Computed values

An O atom (bonded to 2 Ga and 1 Zn; 3.57 Å from the defect) at interstitial H (charge -1; as a hydroxyl; nearest metals Ga at 2.5 Å, Ga at 2.5 Å, Zn at 2.6 Å, Zn at 2.7 Å and Ga at 3.1 Å) in amorphous gallium zinc oxide with an atomic Ga:Zn ratio of 2:1 was studied in r²SCAN (remark: such values missed their lab check; a learned potential made the glass; metals trap two of the electrons, and in HSE06 such forms are almost never as stable as charge +1; includes a lasting rearrangement of the glass), where its quadrupole coupling C_Q of ¹⁷O equals 4.72 MHz and its field-gradient asymmetry η equals 0.73.
Within LAK on r²SCAN geometries, an O atom (bonded to 3 In and 1 Zn; 2.85 Å from the defect) at interstitial H (charge -1; as H on metal; nearest metals In at 1.8 Å, Ga at 2.2 Å, Zn at 2.3 Å, In at 3.1 Å and In at 3.3 Å) in non-crystalline In–Ga–Zn oxide with [In]:[Ga]:[Zn] = 3:1:2 (remark: such values missed their lab check; a learned potential made the glass; usually not the lowest form at this charge) is found to have a quadrupole coupling C_Q of ¹⁷O of -1.44 MHz.
Within LAK on r²SCAN geometries, an O atom (bonded to 1 In and 2 Ga; 3.31 Å from the defect) at an O vacancy holding one H (charge +1; as H on metal; the missing O was bonded to 1 In, 1 Ga and 1 Zn; nearest metals Ga at 1.7 Å, Zn at 1.9 Å, In at 2.9 Å, Zn at 3.5 Å and Ga at 3.5 Å) in non-crystalline In–Ga–Zn oxide with [In]:[Ga]:[Zn] = 1:2:1 (remark: such values missed their lab check; a learned potential made the glass; includes a lasting rearrangement of the glass) is found to have a quadrupole coupling C_Q of ¹⁷O of 5.13 MHz.
Within LAK on r²SCAN geometries, an O atom (bonded to 2 In and 2 Zn; 3.00 Å from the defect) at interstitial H (charge +1; as a hydroxyl; nearest metals Zn at 2.4 Å, Zn at 2.5 Å, In at 2.6 Å, In at 2.7 Å and In at 2.9 Å) in amorphous In-Zn oxide (In:Zn = 2:1) (remark: such values missed their lab check; a learned potential made the glass; the sign means little, as η is near 1) is found to have a quadrupole coupling C_Q of ¹⁷O of 0.87 MHz.